[r2SCAN+rVV10] In/V co-substituted anatase TiO2 with 1 In and 1 V on the Ti sublattice per 16 f.u., most stable configuration found, fully relaxed cell, P1 symmetry (remark: not checked against measurements): mean bond length of Ti = 1.942 Å, effective coordination number of Ti = 5.8, mean bond length of V = 1.810 Å, effective coordination number of V = 4.8, mean bond length of In = 2.113 Å, effective coordination number of In = 5.9
[r2SCAN+rVV10] bismuth-doped TiO2 anatase with interstitial hydrogen (1 Bi in place of Ti and 1 H_int in 16 formula units), configuration: lowest-energy found, stress: none, space group: Pm (remark: not checked against measurements): mean bond length of Ti = 1.941 Å, effective coordination number of Ti = 5.7, mean bond length of Bi = 2.267 Å, effective coordination number of Bi = 5.8, mean bond length of H = 0.972 Å, effective coordination number of H = 1
[r2SCAN+rVV10] α-PbO2-type TiO2 with 1 Zn for Ti and 2 F for O in 16 formula units, lowest arrangement found, stress-free, space group C2 (remark: not checked against measurements; the α-PbO2-type cell's phonons weren't tested): mean bond length of Ti = 1.937 Å, effective coordination number of Ti = 5.5, mean bond length of Zn = 2.030 Å, effective coordination number of Zn = 5.5